DD-PBE0 on HSE06 geometries gives a V_N center in sinoite (disilicon dinitride oxide) (charge +2, spin 1/2, about C1 symmetry, nucleus: Si with 1 O at 1.59 Å and 2 N at 1.69 to 1.70 Å, with the most spin) (remark: this charge is never the stable one; the isotropic part lacks core polarization) an isotropic HFCC of ²⁹Si of -240 MHz and an anisotropic HF interaction constant b for ²⁹Si (defined by A∥ = a + 2b) of -29.0 MHz. HSE06 predicts that the V_Si-O_C associate in 3C-carborundum (#216) (3C polytype, charge +1, spin 3/2, about C3v symmetry, nucleus: Si with 4 C at 1.84 to 1.89 Å, 1.84 Å from the atom with the most spin, mean of 6 alike) (remark: a state with opposed spins is lower; not HSE06's ground state; the isotropic part lacks core polarization) has an isotropic HFCC of ²⁹Si of 11.0 MHz and an anisotropic HF interaction constant b for ²⁹Si (defined by A∥ = a + 2b) of 0.21 MHz. DD-PBE0 on HSE06 geometries predicts that a Fe_Si center in beta-trisilicon tetranitride (#176) (charge -2, spin 2, about Cs symmetry, nucleus: Si with 4 N at 1.66 to 1.76 Å, 3.14 Å from the atom with the most spin, mean of 2 alike) (remark: the isotropic part lacks core polarization) has an isotropic HFCC of ²⁹Si of -3.66 MHz and an anisotropic HF interaction constant b for ²⁹Si (defined by A∥ = a + 2b) of -0.48 MHz. DD-PBE0 on HSE06 geometries gives Sb on Si's site next to interstitial C in diamond cubic Si (Fd-3m) (charge +2, spin 1/2, about Cs symmetry, nucleus: Si with 4 Si at 2.33 to 2.36 Å, 3.36 Å from the atom with the most spin, mean of 2 alike) (remark: the isotropic part lacks core polarization) an isotropic HFCC of ²⁹Si of -14.9 MHz and an anisotropic HF interaction constant b for ²⁹Si (defined by A∥ = a + 2b) of -4.88 MHz. PBEsol on HSE06 geometries predicts that a Pt_Si center in quartz (silicon(IV) oxide) (#154) (charge 0, spin 1, about C2 symmetry, nucleus: Si with 4 O at 1.61 to 1.63 Å, 3.17 Å from the atom with the most spin, mean of 2 alike) (remark: the isotropic part lacks core polarization) has an isotropic HFCC of ²⁹Si of 3.83 MHz and an anisotropic HF interaction constant b for ²⁹Si (defined by A∥ = a + 2b) of -0.34 MHz. PBEsol on HSE06 geometries gives the Si_Hf-N_O associate in monoclinic hafnium(IV) oxide (#14) (charge 0, spin 1/2, on the O site with 4 Hf at a mean 2.20 Å, about C1 symmetry, nucleus: Si with 3 O at 1.65 to 1.71 Å and 1 N at 1.77 Å, part of the defect, 1.77 Å from the atom with the most spin) (remark: this charge is never the stable one; the isotropic part lacks core polarization) an isotropic HFCC of ²⁹Si of 34.6 MHz and an anisotropic HF interaction constant b for ²⁹Si (defined by A∥ = a + 2b) of 1.00 MHz. HSE06 predicts that the V_O-V_O associate in hafnon (hafnium(IV) silicate) (charge -3, spin 1/2, about C1 symmetry, nucleus: Si with 4 O at 1.59 to 1.64 Å, 3.21 Å from the atom with the most spin) (remark: the isotropic part lacks core polarization) has an isotropic HFCC of ²⁹Si of -21.0 MHz and an anisotropic HF interaction constant b for ²⁹Si (defined by A∥ = a + 2b) of -1.28 MHz. PBEsol on HSE06 geometries predicts that a Cuᵢ center in zincblende SiGe (an ordered alloy, charge 0, spin 1/2, about Td symmetry, nucleus: Si with 4 Ge at 2.40 Å, 4.61 Å from the atom with the most spin, mean of 12 alike) (remark: probably depends on the cell's size; the isotropic part lacks core polarization) has an isotropic HFCC of ²⁹Si of -2.12 MHz and an anisotropic HF interaction constant b for ²⁹Si (defined by A∥ = a + 2b) of -0.96 MHz.